Computed values

zinc blende GaN with Sr on 8.33% of the cation sites and Hf on 8.33% of the cation sites (stress-free, one quasi-random Ga40Sr4Hf4N48 cell) was studied in r²SCAN+rVV10, where its effective coordination number of N equals 3.7 and its mean bond length of N equals 1.968 Å.
B1-phase GaN with Mg occupying 25% and W occupying 8.33% of cation sites (no applied stress, one SQS realization with cell contents Ga32Mg12W4N48) was studied in r²SCAN+rVV10, where its effective coordination number of N equals 5.6 and its mean bond length of N equals 2.111 Å.
Within r²SCAN+rVV10, AlN with dual cation substitution by Be (16.7%) and Ti (16.7%) in the layered-hexagonal (h-BN-type) phase, layers held planar (no applied stress, one SQS realization with cell contents Al32Be8Ti8N48) is found to have an effective coordination number of N of 4.4 and a mean bond length of N of 1.924 Å.
Within r²SCAN+rVV10, sphalerite-type AlN with Li and Si occupying 8.33% and 16.7% of the cation sublattice, respectively (no applied stress, one SQS realization with cell contents Al36Si8Li4N48) is found to have an effective coordination number of N of 3.7 and a mean bond length of N of 1.859 Å.